Simulation summary

[MACE-MPA-0 (machine-learned potential)] SrCaPbTiO₆ in I4̄, biaxially strained by -2.25% in the (001) plane, cell otherwise fixed: energy relative to the unstrained cell = 13.21 meV/atom, mean in-plane stress, positive in tension = -7.452 GPa
[SevenNet-0 (machine-learned potential)] HfWTi₂O₈ in Pm, -3% strain applied along the [100] axis: energy relative to the unstrained cell = 3.555 meV/atom, uniaxial stress, positive in tension = -3.213 GPa
[PBEsol] NbP in I4₁md, +1.5% isotropic strain within the (100) plane: energy relative to the unstrained cell = 6.334 meV/atom, mean in-plane stress, positive in tension = 4.447 GPa
[AM05] ordered Sn₀.₂₅Si₀.₇₅ in R3m, +0.5% strain applied along the [112̄0] axis: energy relative to the unstrained cell = 0.227 meV/atom, uniaxial stress, positive in tension = 0.600 GPa
[PBE+D3(BJ)] NaBH₈O₇ in P1̄, -1% isotropic strain within the (001) plane: energy relative to the unstrained cell = 0.497 meV/atom, mean in-plane stress, positive in tension = -0.550 GPa
[CHGNet 0.3.0 (machine-learned potential)] La₂ScLuO₆ in Pm, -1% strain applied along the [001] axis: energy relative to the unstrained cell = 0.400 meV/atom, uniaxial stress, positive in tension = -0.906 GPa
[Stillinger-Weber (force field)] WS₂, two-dimensional structure, +1.5% in-plane biaxial strain: energy relative to the unstrained cell = 5.885 meV/atom, mean in-plane stress, positive in tension = 2.170 N/m
[PBEsol] ordered NbAs₀.₅P₀.₅ in Imm2, +0.8% isotropic strain within the (001) plane: energy relative to the unstrained cell = 2.133 meV/atom, mean in-plane stress, positive in tension = 2.813 GPa